DFT results

formula	space group	case	functional	remark	result
strontium palladium silicide SrPdSi₃	I4mm, no. 107	As_Si center (5-fold site), 1 in 27	PBEsol	-	D(E) averaged from about 0.4 eV below to about 0.4 eV above E_F 0.322 states/eV per atom
Pt-Ag compound Pt₅Ag₃	Amm2, no. 38	-	rMS-RPBEl	-	D(E) averaged from about 0.4 eV below to about 0.4 eV above E_F 0.759 states/eV per atom
Ir-Co compound IrCo	R3m, no. 160	-	PBEsol	not the ground state	D(E) averaged from about 0.4 eV below to about 0.4 eV above E_F 1.254 states/eV per atom; spin polarization near E_F -17.37 %; maximum local spin moment 1.695 μB
RhCo5Pt2	I4/mmm	-	r2SCAN	-	D(E) averaged from about 0.4 eV below to about 0.4 eV above E_F 0.897 states/eV per atom; spin polarization near E_F -63.63 %; maximum local spin moment 2.059 μB